First-principles data

Task: estimate the r2SCAN result for orthorhombic Pb2ZrSnO6 (space group #25) (+0.75% uniaxial deformation along [100]).
Answer: calculated lowest direct bandgap 3.230 eV

Task: estimate the PBE0 result for cubic GeSi7 (space group #215).
Answer: calculated lowest direct bandgap 1.653 eV